We ran PET-OMat-S (machine-learned potential) on TiMoRu2 (Cmcm) and found that its formation energy is -0.3 eV per atom.
When Ta3TiSi2 (Fmm2) is calculated with PET-OMat-S (machine-learned potential), the formation energy is -0.6 eV per atom.
When MnCoPtNi (Pmmm) is calculated with r2SCAN meta-GGA, the longest distance from Co to its first shell of neighbours is 2.654 Å.
We ran r2SCAN meta-GGA on ZrTiSi (P4/nmm) and found that its resistivity from phonons at 300 K (in the basal plane) is 30.75 μΩ cm, its resistivity from phonons at 300 K (along c) is 86.99 μΩ cm, its electron-phonon coupling constant λ is 0.453 and its electrons' mean free path at 300 K is 3.367 nm.
When Co2LaSb2 (Fmmm) is calculated with HSE12s (remark: doubtful: it relaxed to a cell whose proportions differ from the given one's by over 8%), the volume is 23 Å³ per atom.
When MoVTaP3 (Cm) is calculated with r2SCAN meta-GGA, the volume is 15 Å³ per atom.
We ran r2SCAN meta-GGA on InLiF4 (Cmmm) (lattice parameters set to LiGaF4 values) and found that its calculated band gap is 5.6 eV.
We ran PET-OMat-S+D3(BJ) (machine-learned potential) on Pt4La4I3Br (Cm) and found that its shear modulus (Hill average) is 10.31 GPa, its Young's modulus (Hill average) is 27.68 GPa, its highest zone-centre vibration of the computed cell is 168.4 cm⁻¹, its energy of mixing from LaPtI and LaPtBr in the P-3m1 structure is 1.902 meV/atom and its Poisson's ratio (Hill average) is 0.343.